Calculated properties

r2SCAN+D3(BJ)+SOC gives a sheet of Ti₂TeSe₆ (space group C2/m, no. 12) (1L nanosheet) (remark: doubtful: it includes the strain energy of another functional's geometry) a formation energy of -0.75 eV/atom.
In the lab, AlCu3 (phase not stated) shows a formation enthalpy of -16.8 kcal/mol (298 K). r2SCAN+D3(BJ)-ATM gives AlCu₃ (space group P6₃/mmc, no. 194) a formation energy of -0.20 eV/atom.
MACE-MPA-0 (machine-learned potential) predicts that Ta₂Zr₄SiC₄ (space group C2/m, no. 12) has a formation energy of -0.58 eV/atom.
SG4 gives Sn₂Pt₅ (space group P4/mmm, no. 123) a formation energy of -0.39 eV/atom.
rSCAN predicts that Nb6AlGa (space group Pm-3) has a formation energy of -0.24 eV/atom.
DFT-r2SCAN predicts that Pt₂NiCo₅Fe₆ (space group Amm2, no. 38) has a formation energy of -0.14 eV/atom.
DFT-HSE06 predicts that PtTa₂ (space group I4/mcm, no. 140) (remark: doubtful: it includes the strain energy of another functional's geometry) has a formation energy of -0.54 eV/atom.
TM predicts that NiCo₃ (space group Pmmn, no. 59) (remark: doubtful: it includes the strain energy of another functional's geometry) has a formation energy of -0.03 eV/atom.